First-principles data

Crystal, Symmetry, System, Functional, Remark, Result
wurtzite AlN with Li on 12.5% of the cation sites and P on 12.5% of the cation sites, -, "stress-free, one quasi-random Al36Li6P6N48 cell", DFT (PBEsol), not checked against measurements, a-axis lattice constant 3.102 Å; lattice constant c 4.949 Å
*CH2CH(CH2)O → *CH2CHCH2 + *O over Mo(110), -, -, harmonic transition-state theory on r2SCAN+rVV10//rev-vdW-DF2, the same calculation in rev-vdW-DF2 missed its lab check on barriers, "200 °C forward rate constant, log10(k/s⁻¹) 12.2; 300 °C forward rate constant, log10(k/s⁻¹) 12.4; 400 °C forward rate constant, log10(k/s⁻¹) 12.5; log10 k_b (s⁻¹ per site, unit coverages) at 300 °C -5.7"
C2H3⁻ formation by dissociative electron capture in gaseous AsH2(vinyl) with loss of neutral AsH2, -, -, PBE0-D3(BJ)//ωB97X-D3(BJ), not checked against measurements, "E_th (thermochemical, 0 K) 2.47 eV"
regular network In-O bond near the interface of a-In3GaZn2O8 with an a-Al2O3 overlayer, -, "3.3 Å into the amorphous In3GaZn2O8 from interface 2, total charge 0, reaction: In-O + H2O → In-OH + H-O", r2SCAN + harmonic transition-state theory, one path at one site in one model; an end point may not be fully relaxed; only H's modes are counted; no tunnelling; not checked against measurements, "factor by which the forward reaction is faster with hydrogen than with deuterium at 125 °C 4.2; factor by which the forward reaction is faster with hydrogen than with deuterium at 400 °C 2.5; kinetic isotope effect on the reverse rate constant, k_H/k_D, at 125 °C 3.8; kinetic isotope effect on the reverse rate constant, k_H/k_D, at 400 °C 2.4"
the aqueous reaction HF + GeH(GeH3)3 → GeF(GeH3)3 + H2, -, "undissociated molecules at 1 mol/L in pure water, no explicit solvent", ωB97M-V/C-PCM//B3LYP-D4, checked against only a few measurements, reaction free energy at 25 °C -21.1 kJ/mol
gas-phase dissociative ionization e⁻ + MoO2Cl2(NMe3) → MoOCl2(NMe3) + O⁺ + 2 e⁻, -, -, PBE0-D3(BJ)//ωB97X-D3(BJ), not checked against measurements; a ground state's spin is unsure, "E_th (thermochemical, 0 K) 19.18 eV"
L12 LuPt3, Pm-3m, r²SCAN geometry, r2SCAN + spin-orbit coupling + Boltzmann transport with a constant mean free path, the same calculation in r2SCAN missed its lab check, "ordinary R_H (295 K, B → 0) 2.74 ×10⁻¹⁰ m³/C"
bixbyite In2O3, Ia-3, "nitrogen-germanium pair (NO–GeIn), charge +1, spin 1/2, on the In site with 6 O at a mean 2.18 Å, about C1 symmetry, nucleus: O with 4 In at 2.14 to 2.23 Å, 2.85 Å from the atom with the most spin", r2SCAN on HSE06 geometries, this charge is never the stable one; in a test radical the isotropic part was over 25% off the all-electron value, isotropic hyperfine parameter a for ¹⁷O -11.8 MHz; A_dip(¹⁷O) (A∥ = A_iso + 2A_dip) -8.05 MHz